{"formula": "orthorhombic VZr2CN2", "sg": "Imm2", "xc": "LDA", "density of states within about 0.2 eV of the Fermi level [states/eV per atom]": 0.499}
{"formula": "tetragonal SrAg2GaS4", "sg": "I-42m", "xc": "GGA-PBEsol", "density of states within about 0.2 eV of the Fermi level [states/eV per atom]": 0.334}
{"formula": "LaIrGaN", "sg": "P4/nmm", "case": "on the lattice of LaPtGaN", "xc": "HSE03", "density of states within about 0.2 eV of the Fermi level [states/eV per atom]": 0.309}
{"formula": "tetragonal Ca3AgMg2", "sg": "P4/mmm", "xc": "LDA", "density of states within about 0.2 eV of the Fermi level [states/eV per atom]": 0.820}